First-principles data

1. HgTe (space group F-43m, no. 216), +1% uniaxial strain along [111]: PET-OMAD-S+D3(BJ) (machine-learned potential) energy relative to the unstrained cell 0.488 meV/atom, uniaxial stress, positive in tension 0.467 GPa